Simulation summary

Within r2SCAN meta-GGA, a neutral Br-on-Cl antisite in Cs3ClBr2 in P-3m1 (24-atom cell, from the pure elements) is found to have a formation enthalpy of 0.3 eV.

Within HSE06 hybrid DFT, the (100) surface of ZrMo4 in I4/m (10.7 Å film) (remark: doubtful: it includes the strain energy of another functional's geometry) is found to have an E_surf of 2.8 J m-2.

Within DFT (PBEsol), the (100) surface of MoCo2Ni in I-4m2 (5.3 Å film) is found to have an average DOS within approximately ±0.2 eV of the Fermi level of 1.406 states/eV per atom, a spin polarization around the Fermi energy of -31.89 % and a max. atomic spin moment ms of 1.480 μB.

A neutral Ba-on-Pb antisite defect in barium lead chloride BaPbCl4 in #123 (24-atom supercell, elemental reference states) was studied in HSE06 hybrid DFT (remark: doubtful: it includes the strain energy of another functional's geometry), where its formation enthalpy equals -4.7 eV.

A Bi atom occupying a Se lattice site (next to 3 As) in As2 Se5 Sn2 in #164 (1 in every 20 substituted) was studied in DFT-LDA (remark: doubtful: it includes the strain energy of another functional's geometry), where its substitution energy E_sub equals 0.4 eV.

An In atom occupying a Ru lattice site in WC-type RuB (1 in every 18 substituted) was studied in MACE-MPA-0 (machine-learned potential), where its substitution energy E_sub equals 3.2 eV.

Within HSE06 hybrid DFT, a (100) slab of Sr-Mg-Au compound SrMgAu5 in #119 (7.1 Å thin film) is found to have an average DOS within approximately ±0.2 eV of the Fermi level of 0.270 states/eV per atom.

Br5 Cl1 O6 Os3 in #42 was studied in r2SCAN+D3(BJ), where its ΔE_mix vs. I4/mmm OsO2Cl2 and I4/mmm OsO2Br2 equals 0.156 meV per atom.

The (001) surface of MgS2 in Pa-3 (15.2 Å film) was studied in HSE06 hybrid DFT, where its calculated min. direct gap equals 3.782 eV.

Within r2SCAN+D3(BJ), a two-dimensional structure of As1 Nb1 O4 in #2 (1-layer) is found to have a cleaving energy of 0.3 J m-2.

A Ti atom occupying a Cd lattice site in wurtzite CdS (25% Ti-doped) was studied in r2SCAN meta-GGA, where its total magnetization of the cell equals 1.98 μB and its max. atomic spin moment ms equals 1.557 μB.

β-CuB4O7 was studied in DFT (PBEsol), where its max. atomic spin moment ms equals 0.665 μB.

Within HSE06 hybrid DFT, CoNi2InSb in P-6m2 is found to have an average DOS within approximately ±0.2 eV of the Fermi level of 0.599 states/eV per atom.

A film, in (101) orientation, of Ta-Al compound TaAl6 (slab thickness ca. 8 Å, Miller indices {771} in the underlying cubic lattice, In substitution at the outermost Al positions) was studied in r2SCAN meta-GGA, where its electron work function equals 4.3 eV.

The (100) surface of ScHfTi2Sb2 in I4mm (3.9 Å film) was studied in r2SCAN+SOC, where its electron work function equals 3.7 eV.

Hf3Zr3CN5 in Pmm2 was studied in HSE06 hybrid DFT, where its average DOS within approximately ±0.4 eV of the Fermi level equals 0.227 states/eV per atom.

Within HSE06+D3, Ge1 Se1 Te3 Zr1 in #36 is found to have a lattice constant a of 3.927 Å, a b-axis lattice constant of 17.18 Å, a c of 10.41 Å, a mass density of 5.917 g/cc, an average nearest-neighbor distance of 2.631 Å and an average spacing between adjacent layers of 8.589 Å.

Within HSE06 hybrid DFT, the V-Pt-Pd compound VPt4Pd2 in #12 (remark: doubtful: it includes the strain energy of another functional's geometry) is found to have a heat of formation of -0.3 eV/atom.

A (100) film of Ti2RuSi2 (about 9 Å thick (on the ordered crystal's own axes)) was studied in HISS, where its electron work function equals 4.4 eV.

Within HISS, a neutral Ga vacancy in Ag4GaSn in C2/m (24-atom cell) is found to have an average DOS within approximately ±0.4 eV of the Fermi level of 0.255 states/eV per atom.

Within MACE-MPA-0 (machine-learned potential), a neutral Ge-on-Si antisite defect (next to 1 Ge and 3 Sn) in ordered Sn0.25Si0.25Ge0.5 in #156 (32-atom supercell, elemental reference states) is found to have a formation enthalpy of -0.2 eV.

Within PET-OMAD-S (machine-learned potential), a neutral Ba-site vacancy in barium copper tin antimonide Ba2Cu4SnSb3 in #115 (30-atom supercell, elemental reference states) is found to have a formation enthalpy of 3.6 eV.

The (001) surface of LaZrCu in Cmcm (12.3 Å film) was studied in r2SCAN meta-GGA, where its E_surf equals 1.2 J m-2.

An Au atom occupying a Zn lattice site in Ta-Ni-Zn compound TaNi6Zn in #187 (1 in every 6 substituted) was studied in PET-OMat-S (machine-learned potential), where its substitution energy E_sub equals 0.9 eV.

A (0001) slab of Ag-Al compound Ag6Al in #148 (9.3 Å thin film) was studied in HSE06 hybrid DFT, where its electron work function equals 4.5 eV.

Within r2SCAN meta-GGA, a neutral N-site vacancy (site 4 of 6) in hafnium titanium vanadium nitride Hf3Ti2VN6 in #156 (supercell size: 48 atoms) (remark: doubtful: the cells may be in different spin or electronic states, so their differences needn't come from the stated change) is found to have an average DOS within approximately ±0.4 eV of the Fermi level of 0.432 states/eV per atom and a total magnetization of the cell of 6.963 μB.

A two-dimensional structure of In2 S1 Se2 in #12 (2-layer) was studied in HSE06+D3(BJ), where its electron band mass equals 0.18 mₑ.

A (010) slab of Ti-Nb-In compound Ti2Nb2In in #12 (11.1 Å thin film) was studied in HSE06 hybrid DFT, where its calculated Eg equals 0.0 eV.

A neutral Pd-on-Ca antisite defect in Ca-Mn-Pd compound Ca2MnPd9 in #123 (supercell size: 24 atoms) was studied in SCAN+rVV10, where its average DOS within approximately ±0.4 eV of the Fermi level equals 0.810 states/eV per atom, its spin polarization around the Fermi energy equals -12.87 %, its total magnetization of the cell equals 11.54 μB and its max. atomic spin moment ms equals 4.195 μB.

Within r2SCAN+rVV10, a two-dimensional structure of Si1 Te1 in #164 (1-layer) is found to have an average DOS within approximately ±0.2 eV of the Fermi level of 0.097 states/eV per atom.

Within RPA@r2SCAN, the nickel molybdenum aluminum boride NiMo3Al2B4 in #8 is found to have a heat of formation of -0.3 eV/atom.

Within r2SCAN meta-GGA, a neutral Hf-on-Zr antisite defect (next to 6 Bi, 2 Hf and 2 Zr) in ordered Hf0.25Zr0.75Bi in #59 (32-atom supercell, elemental reference states) is found to have a formation enthalpy of 0.5 eV.